Calculated properties

- TaNb₅P₆ [Imm2, no. 44], biaxial ε_∥ = -1.2%, (010) plane: PET-OMAD-S (machine-learned potential) E(ε) − E(0) 3.841 meV atom⁻¹, avg. in-plane stress (+ = tension) -3.328 GPa
- TaNbO₅ [P2₁/m, no. 11], sheared by +0.75% between the [001] and [010] axes: PET-OMAD-S (machine-learned potential) E(ε) − E(0) 0.052 meV atom⁻¹, τ_shear 0.142 GPa
- W₃Mo₅N₈ [Cm, no. 8], biaxial ε_∥ = +1%, (001) plane: PET-OMat-S (machine-learned potential) E(ε) − E(0) 2.937 meV atom⁻¹, avg. in-plane stress (+ = tension) 4.718 GPa
- Ga₄P₃As [Cm, no. 8], -3% [010] uniaxial strain: PET-OMAD-S (machine-learned potential) E(ε) − E(0) 6.945 meV atom⁻¹, σ (uniaxial, tension positive) -3.663 GPa
- cubic SrNbO₃, biaxial ε_∥ = -1.2%, (001) plane: AM05 (remark: doubtful: it includes the strain energy of another functional's geometry) E(ε) − E(0) -3.089 meV atom⁻¹
- CoZnSiO₄ [Imma, no. 74], biaxial ε_∥ = -1%, (100) plane: PET-OMat-S (machine-learned potential) E(ε) − E(0) 2.180 meV atom⁻¹, avg. in-plane stress (+ = tension) -3.556 GPa
- orthorhombic NiGe [Pnma], +3% biaxial strain in the (001) plane: PET-MAD-S 1.6 (machine-learned potential) E(ε) − E(0) 12.95 meV atom⁻¹, avg. in-plane stress (+ = tension) 4.969 GPa
- In₂PAs [P4̄m2, no. 115], +1.5% [001] uniaxial strain: PBEsol E(ε) − E(0) 0.955 meV atom⁻¹, σ (uniaxial, tension positive) 0.769 GPa
- VTaCSi [R3m], -1.2% biaxial strain in the (0001) plane: MACE-MPA-0 (machine-learned potential) E(ε) − E(0) 2.952 meV atom⁻¹, avg. in-plane stress (+ = tension) -3.024 GPa
- LiNbO3-type ZnSnO₃ [R3c, no. 161], +2% [112̄0] uniaxial strain: rigid-ion Morse (force field) E(ε) − E(0) 3.372 meV atom⁻¹, σ (uniaxial, tension positive) 4.935 GPa
- trigonal Te [P3221], +1.6% uniaxial strain along [1-100]: SevenNet-l3i5 (machine-learned potential) E(ε) − E(0) 0.189 meV atom⁻¹, σ (uniaxial, tension positive) 0.104 GPa
- ZrSn₂PtSe₈ [C2/m, no. 12], sheared by +3% between the [001] and [010] axes: PET-OMat-S (machine-learned potential) E(ε) − E(0) 0.967 meV atom⁻¹, τ_shear 0.399 GPa
- Cu₂CdSnO₄ [C2/m, no. 12], biaxial ε_∥ = -2%, (001) plane: PBEsol+U E(ε) − E(0) 7.532 meV atom⁻¹, avg. in-plane stress (+ = tension) -4.137 GPa
- Cs₂IBr [Fm3̄m, no. 225], biaxial ε_∥ = -1.6%, (001) plane: PBE E(ε) − E(0) 2.060 meV atom⁻¹, avg. in-plane stress (+ = tension) -0.442 GPa
- Nb8AsP7 [C2], +1.5% biaxial strain in the (001) plane: PBE E(ε) − E(0) 8.705 meV atom⁻¹, avg. in-plane stress (+ = tension) 5.809 GPa
- WTe₂, two-dimensional structure, uniaxial strain ε_xx = +3%, x ∥ shortest lattice vector: PET-OMAD-S (machine-learned potential) E(ε) − E(0) 8.548 meV atom⁻¹, in-plane uniaxial stress (+ tensile, − compressive) 2.495 N/m